DFT results

Compound & Case & Theory & Remark & Result \\
\hline
amorphous InGaZnO_x (In/Ga/Zn molar ratio 2/1/2) & In atom (bonded to 5 O; 3.65 Å from the defect) at an O vacancy holding one H (charge -1; as H on metal; the missing O was bonded to 1 In, 1 Ga and 2 Zn; nearest metals Ga at 1.5 Å, In at 1.9 Å, Zn at 2.2 Å, In at 3.0 Å and In at 3.6 Å) & LAK on r2SCAN geometries & such values missed their lab check, which had only other elements; a learned potential made the glass; metals trap two of the electrons, and in HSE06 such forms are almost never as stable as charge +1 & ¹¹⁵In C_Q 254 MHz \\
glassy InGaZnO$_{4}$ & In atom (with a share of the trapped electrons; neighbours O at 2.15, 2.15, 2.22, 2.23 and 2.50 Å; nearest metal In at 2.98 Å; 2.0 Å from the defect) at an O vacancy holding one H (charge -1; as H on metal; the missing O was bonded to 2 Ga and 1 Zn; nearest metals In at 2.0 Å, In at 2.1 Å, In at 2.4 Å, Ga at 2.8 Å and Ga at 3.5 Å) & r2SCAN & such values missed their lab check, which had only other elements; a learned potential made the glass; it may ionize in a larger cell; metals trap two of the electrons, and in HSE06 such forms are almost never as stable as charge +1 & ¹¹⁵In C_Q 159 MHz; quadrupolar asymmetry 0.67 \\